Crystal & Case & Functional & Remark & Chemical shift of the O K absorption edge onset vs. the same atom with the defect absent [eV] & Centre-of-gravity shift of the O K-edge absorption spectrum with respect to the same atom in the defect-free cell [eV] \\
\hline
low-density amorphous InGaZnO$_4$ (5.53 g/cm³) & O atom (neighbours Ga at 1.86 Å (which has 4 O), Zn at 1.94 Å (4 O), Zn at 2.06 Å (4 O), Zn at 2.09 Å (5 O); 2.32 Å from the defect) at an O vacancy (charge +2; the missing O was bonded to 1 In and 3 Zn; nearest metals Zn at 2.1 Å, In at 2.2 Å, Zn at 2.7 Å, Zn at 2.8 Å and Ga at 3.3 Å) & r2SCAN with half a core hole & such values missed their lab check; a learned potential made the glass & 0.35 & -0.09 \\
a-InGaZnO (In:Ga:Zn = 5:1:6) & O atom (neighbours Zn at 1.91 Å (which has 4 O), In at 2.15 Å (5 O), In at 2.35 Å (6 O), In at 2.43 Å (6 O); 2.79 Å from the defect) at an O vacancy (charge +2; the missing O was bonded to 2 In and 2 Zn; nearest metals Zn at 1.9 Å, In at 2.2 Å, In at 2.3 Å, Zn at 2.6 Å and Ga at 3.2 Å) & r2SCAN with half a core hole & such values missed their lab check; a learned potential made the glass & -0.57 & -0.21 \\
amorphous In-Zn oxide (In:Zn = 1:1) & O atom (of a hydroxyl; neighbours Zn at 2.04 Å (which has 4 O), In at 2.21 Å (6 O), In at 2.25 Å (6 O); H at 1.008 Å; 1.01 Å from the defect) at interstitial H (charge +1; as a hydroxyl; nearest metals In at 2.3 Å, Zn at 2.5 Å, In at 2.6 Å, In at 2.6 Å and In at 2.9 Å) & r2SCAN with a full core hole & such values missed their lab check; a learned potential made the glass & 1.80 & 0.91 \\
a-InGaZnO (In:Ga:Zn = 1:3:6) & O atom (neighbours Ga at 1.86 Å (which has 4 O), Ga at 1.98 Å (4 O), Zn at 2.06 Å (4 O), Zn at 2.08 Å (4 O); 3.01 Å from the defect) at an O vacancy (charge 0; the missing O was bonded to 2 Ga and 1 Zn; nearest metals Ga at 1.3 Å, Ga at 1.7 Å, Zn at 2.3 Å, Ga at 3.1 Å and Zn at 3.1 Å) & r2SCAN with a full core hole & such values missed their lab check; a learned potential made the glass & 0.16 & -0.04 \\
a-InGaZnO (In:Ga:Zn = 2:1:2) & O atom (neighbours Ga at 1.97 Å (which has 3 O), Zn at 2.01 Å (4 O), In at 2.15 Å (4 O), In at 2.32 Å (6 O); 2.5 Å from the defect) at an O vacancy (charge 0; the missing O was bonded to 1 In, 1 Ga and 1 Zn; nearest metals Ga at 1.5 Å, Zn at 1.6 Å, In at 2.2 Å, Zn at 3.3 Å and Zn at 3.4 Å) & LAK with a full core hole on r2SCAN geometries & such values missed their lab check; a learned potential made the glass & -1.32 & -0.12 \\
a-InGaZnO (In:Ga:Zn = 4:2:3) & O atom (neighbours Ga at 1.81 Å (which has 4 O), Zn at 1.92 Å (4 O), In at 2.23 Å (5 O); 3.45 Å from the defect) at an O vacancy (charge 0; the missing O was bonded to 2 In and 2 Zn; nearest metals In at 1.7 Å, In at 2.2 Å, Zn at 2.2 Å, Zn at 2.6 Å and In at 3.4 Å) & LAK with a full core hole on r2SCAN geometries & such values missed their lab check; a learned potential made the glass & -0.50 & 0.40 \\
a-InGaZnO (In:Ga:Zn = 5:1:3) & O atom (neighbours Ga at 1.82 Å (which has 4 O), Ga at 1.87 Å (3 O), Zn at 2.04 Å (5 O); 3.13 Å from the defect) at an O vacancy (charge 0; the missing O was bonded to 1 Ga and 2 Zn; nearest metals Ga at 1.6 Å, Zn at 1.7 Å, Zn at 1.8 Å, In at 3.0 Å and Ga at 3.4 Å) & LAK with a full core hole on r2SCAN geometries & such values missed their lab check; a learned potential made the glass & -1.10 & 0.21 \\
amorphous In-Ga-Zn oxide (In:Ga:Zn = 1:3:2) & O atom (neighbours Ga at 1.80 Å (which has 4 O), Ga at 1.83 Å (4 O), Ga at 2.34 Å (5 O); 2.99 Å from the defect) at an O vacancy (charge +2; the missing O was bonded to 1 Ga and 2 Zn; nearest metals Zn at 2.4 Å, Zn at 2.6 Å, Ga at 2.8 Å, Ga at 3.4 Å and Ga at 3.4 Å) & LAK with a full core hole on r2SCAN geometries & such values missed their lab check; a learned potential made the glass & -1.30 & -0.03 \\
amorphous In-Ga-Zn oxide (In:Ga:Zn = 3:1:2) & O atom (neighbours Zn at 1.92 Å (which has 4 O), Zn at 2.08 Å (4 O), In at 2.17 Å (6 O), In at 2.24 Å (5 O); 1.94 Å from the defect) at an O vacancy (charge +2; the missing O was bonded to 2 In and 1 Zn; nearest metals Zn at 2.0 Å, In at 2.3 Å, In at 2.6 Å, Ga at 3.2 Å and Zn at 3.3 Å) & r2SCAN with a full core hole & such values missed their lab check; a learned potential made the glass & 0.55 & -0.13 \\
a-InGaZnO (In:Ga:Zn = 10:1:1) & O atom (of a hydroxyl; neighbours In at 2.23 Å (which has 6 O), In at 2.35 Å (6 O), In at 2.41 Å (6 O); H at 0.971 Å; 0.97 Å from the defect) at interstitial H (charge +1; as a hydroxyl; nearest metals In at 2.5 Å, In at 2.6 Å, In at 2.6 Å, In at 2.9 Å and In at 3.1 Å) & r2SCAN with half a core hole & such values missed their lab check; a learned potential made the glass & 2.19 & 1.48 \\
amorphous In-Ga-Zn oxide (In:Ga:Zn = 1:2:1) & O atom (of a hydroxyl; neighbours Zn at 1.94 Å (which has 4 O), Ga at 1.96 Å (5 O), Zn at 2.23 Å (5 O); H at 0.978 Å; 0.98 Å from the defect) at interstitial H (charge +1; as a hydroxyl; nearest metals Ga at 2.3 Å, Zn at 2.4 Å, Ga at 2.5 Å, Zn at 2.7 Å and Ga at 2.9 Å) & r2SCAN with half a core hole & such values missed their lab check; a learned potential made the glass & 2.28 & 1.37 \\
amorphous In-Ga oxide (In:Ga = 3:1) & O atom (of a hydroxyl; neighbours Ga at 1.93 Å (which has 4 O), In at 2.23 Å (6 O); H at 0.980 Å; 0.98 Å from the defect) at interstitial H (charge +1; as a hydroxyl; nearest metals Ga at 2.5 Å, In at 2.7 Å, Ga at 2.9 Å, Ga at 3.2 Å and In at 3.2 Å) & r2SCAN with a full core hole & such values missed their lab check; a learned potential made the glass & 2.18 & 0.89 \\